Calculated properties

When ZnTa2N4 [Fd-3m] is calculated with r²SCAN, the electron effective mass m* is 0.22 mₑ.
We ran r²SCAN on tetragonal ZnAg2TiS4 (zinc silver titanium sulfide) [I-4, no. 82] and found that its electron effective mass m* is 0.84 mₑ.
When monoclinic Au2HgSiS3Se [Cm, no. 8] is calculated with r²SCAN, the electron effective mass m* is 0.40 mₑ.
When monoclinic ordered LiGaSe1.5Te0.5 [C2, no. 5] is calculated with optB88-vdW, the electron effective mass m* is 0.24 mₑ.
We ran SOGGA on cubic CsNa2Sb (cesium sodium antimonide) [Fm-3m, no. 225] and found that its electron effective mass m* is 0.26 mₑ.
We ran r²SCAN on monoclinic Cu2MgSiSe2Te2 [C2, no. 5] and found that its electron effective mass m* is 0.16 mₑ.
We ran PBEsol on monoclinic ordered CaAl0.5Ga0.5TaO5 [C2, no. 5] and found that its electron effective mass m* is 0.91 mₑ.
We ran AM05 on orthorhombic ordered Cs0.5Rb0.5LiHgSe2 [Cmm2, no. 35] and found that its electron effective mass m* is 0.35 mₑ.
We ran HISS on orthorhombic Ag2SnSeTe2 [Cmc21, no. 36] and found that its electron effective mass m* is 0.11 mₑ.
We ran PBEsol on rhombohedral RbBaSrO6Br [R3m, no. 160] and found that its electron effective mass m* is 0.71 mₑ.
We ran PBEsol on Zn3GaAlO6 [R3m] and found that its electron effective mass m* is 0.22 mₑ.
We ran HSEsol+SOC on monoclinic ZnGePAs [Cc, no. 9] (remark: doubtful) and found that its electron effective mass m* is 0.21 mₑ.
We ran r2SCAN+D4 on monoclinic Al2Si2O7 [C2/m, no. 12] and found that its electron effective mass m* is 0.43 mₑ.
When monoclinic ordered Cs1.5Rb0.5PdSe2 [C2, no. 5] is calculated with vdW-DF3-opt2 (remark: doubtful), the electron effective mass m* is 0.86 mₑ.
When rhombohedral Hg3Mg3ZnSe7 (mercury magnesium zinc selenide) [R3, no. 146] is calculated with r²SCAN, the electron effective mass m* is 0.13 mₑ.
We ran SG4 on Y2Si2CN6 [Immm] and found that its electron effective mass m* is 0.83 mₑ.
When trigonal RbLiCdS2 (rubidium lithium cadmium sulfide) [P3m1, no. 156] is calculated with PBEsol, the electron effective mass m* is 0.21 mₑ.
We ran r²SCAN on monoclinic TlLiCa3O4 (thallium lithium calcium oxide) [Cm, no. 8] and found that its electron effective mass m* is 0.99 mₑ.
When BaSrAlNbO6 [F-43m] is calculated with LDA (remark: doubtful), the electron effective mass m* is 0.85 mₑ.
When LuYO3 [P2/m] is calculated with GAM, the electron effective mass m* is 0.44 mₑ.
We ran TASK on orthorhombic Rb2PdTeSe [Imm2, no. 44] and found that its electron effective mass m* is 0.65 mₑ.
We ran PBEsol on hexagonal AuIrO2 (gold iridium oxide) [P63/mmc, no. 194] and found that its electron effective mass m* is 0.60 mₑ.
We ran BEEF-vdW on monoclinic ZnCdHgAsI3 [Pm, no. 6] and found that its electron effective mass m* is 0.14 mₑ.
We ran PBEsol on tetragonal Rb2GeCl5Br [I4mm, no. 107] and found that its electron effective mass m* is 0.47 mₑ.